Calculated properties

compound, space group, case, functional, remark, result
HfSnO4, Pm, -, PBEsol, "doubtful: the cells may differ in a second way, such as a distortion that only some of them made, so their differences needn't come from the stated change", directionally averaged hole effective mass (harmonic mean) 1.441 m₀; Voigt–Reuss–Hill shear modulus 36.99 GPa; Young's modulus E in the Hill approximation 102.2 GPa
Y6ScGaN8, P2/m, -, r2SCAN+rVV10, -, directionally averaged hole effective mass (harmonic mean) 0.419 m₀
SeO2 (selenium dioxide), Pmc21, "(010) plane strained biaxially by +2%, remaining dimensions unchanged", LDA, -, directionally averaged hole effective mass (harmonic mean) 2.003 m₀; strain energy E_s 2.493 meV atom⁻¹; average in-plane stress (σ_xx + σ_yy)/2 (tensile > 0) 1.730 GPa
rhombohedral boron nitride, -, -, non-SCC DFTB+LJ (tight binding), -, directionally averaged hole effective mass (harmonic mean) 0.956 m₀
cesium sodium scandium chloride double perovskite, -, -2% biaxial strain parallel to (001), PBEsol, doubtful, directionally averaged hole effective mass (harmonic mean) 1.536 m₀
SnGeO3, Cmcm, -, optB88-vdW, doubtful: it relaxed to a cell whose proportions differ from the given one's by over 8%, directionally averaged hole effective mass (harmonic mean) 1.576 m₀
NaAg2AlF6, Fm-3m, at 3 GPa, PBEsol+D3(BJ), -, directionally averaged hole effective mass (harmonic mean) 3.337 m₀
InAl7As7P, Cm, -, PBEsol, -, directionally averaged hole effective mass (harmonic mean) 0.249 m₀
InGa3Se4, R3m, lattice parameters set to InGa3S4 values, r2SCAN+D3(BJ), -, directionally averaged hole effective mass (harmonic mean) 0.315 m₀
Ga2Al2PAs3, P3m1, +1% uniaxial strain along [0001], SCAN, -, directionally averaged hole effective mass (harmonic mean) 0.211 m₀; strain energy E_s 1.101 meV atom⁻¹; uniaxial tensile stress (negative in compression) 1.562 GPa
CdI2-type silicon disulfide, -, -, rev-vdW-DF2, -, directionally averaged hole effective mass (harmonic mean) 0.508 m₀
ScInSi2O7, Imma, -2% biaxial strain parallel to (001), r2SCAN, doubtful, directionally averaged hole effective mass (harmonic mean) 1.140 m₀
Hg2Zn2S3Te, Cm, -, TM, doubtful: the gap is so narrow that the bands may be inverted, directionally averaged hole effective mass (harmonic mean) 0.114 m₀
Ba3GeO5, P-43m, -, OFR2, doubtful, directionally averaged hole effective mass (harmonic mean) 1.050 m₀
Sr2Ta2O7 (strontium pyrotantalate), Cmc21, +1% biaxial strain parallel to (001), r2SCAN, doubtful, directionally averaged hole effective mass (harmonic mean) 1.877 m₀
C18H18Cl2N2O2, P-1, -, rVV10, doubtful, directionally averaged hole effective mass (harmonic mean) 3.470 m₀
Li2Se, Pn-3m, -, AM05, -, directionally averaged hole effective mass (harmonic mean) 3.687 m₀
CS2 (carbon disulfide), Cmce, at 1 GPa, r2SCAN+D3(BJ), doubtful, directionally averaged hole effective mass (harmonic mean) 0.985 m₀
BaCaV2O7, C2, -, PBEsol, doubtful, directionally averaged hole effective mass (harmonic mean) 3.930 m₀
In3Al2PSb4, C2, +3% biaxial strain parallel to (001), r2SCAN, -, directionally averaged hole effective mass (harmonic mean) 0.092 m₀; strain energy E_s 15.41 meV atom⁻¹; average in-plane stress (σ_xx + σ_yy)/2 (tensile > 0) 2.616 GPa
CBr4 (carbon tetrabromide), Fdd2, -, GLLB-SC, -, directionally averaged hole effective mass (harmonic mean) 2.886 m₀
C14H8N2Se3, Pca21, at 4 GPa, LDA, -, directionally averaged hole effective mass (harmonic mean) 3.766 m₀
K5AuCl4, C2/m, -, WC, -, directionally averaged hole effective mass (harmonic mean) 2.009 m₀
C10H6Cl2N2S2, P-1, -, HSE06+D3(BJ), doubtful, directionally averaged hole effective mass (harmonic mean) 5.435 m₀
orthorhombic ZnSiN2, Pna21, +1.5% shear strain between [001] and [100], r2SCAN, -, directionally averaged hole effective mass (harmonic mean) 1.177 m₀; strain energy E_s 0.748 meV atom⁻¹; shear component of the stress tensor 1.545 GPa
SiGe, I-4, -, PBEsol, -, directionally averaged hole effective mass (harmonic mean) 0.147 m₀; Voigt–Reuss–Hill shear modulus 55.85 GPa; Young's modulus E in the Hill approximation 136.5 GPa; elastic constant C11 146.9 GPa; elastic constant C12 44.52 GPa
Ag3AsO3, R3c, -0.75% biaxial strain parallel to (0001), r2SCAN, -, directionally averaged hole effective mass (harmonic mean) 1.092 m₀; strain energy E_s 0.542 meV atom⁻¹; average in-plane stress (σ_xx + σ_yy)/2 (tensile > 0) -0.682 GPa
Zn3P2O8, P-1, -, r2SCAN, -, directionally averaged hole effective mass (harmonic mean) 1.717 m₀
C2H6Zn, P21/c, lattice parameters set to C2H6Cd values, rVV10, doubtful, directionally averaged hole effective mass (harmonic mean) 2.762 m₀
Mg2SnSiAs4, I-42m, -, r2SCAN, -, directionally averaged hole effective mass (harmonic mean) 0.621 m₀
Sc2Se2Te, Immm, -, PBEsol, -, directionally averaged hole effective mass (harmonic mean) 0.212 m₀; Voigt–Reuss–Hill shear modulus 30.00 GPa; Young's modulus E in the Hill approximation 73.73 GPa; VRH Poisson's ratio 0.229; polycrystalline P-wave velocity 4.202 km s⁻¹
SrCaO4, C2, -, mBJ, -, directionally averaged hole effective mass (harmonic mean) 2.019 m₀